Q: What does PET-MAD-S 1.6 (machine-learned potential) give for Au6La2Tl in #164?
A: The stiffness matrix element C44 is 28.19 GPa, the Poisson's ratio (Hill) is 0.408, the longitudinal acoustic velocity (polycrystalline average) is 2.838 km s⁻¹, the speed of sound (shear waves, polycrystal) is 1.119 km s⁻¹ and the θD from the mean sound velocity is 132.7 K.

Q: What does PET-MAD-S 1.6+D3(BJ) (machine-learned potential) give for laitakarite (Bi4Se3) (+1.2% uniaxial strain parallel to [11-20])?
A: The E(ε) − E(0) is 0.492 meV atom⁻¹ and the uniaxial normal stress (compression negative) is 0.406 GPa.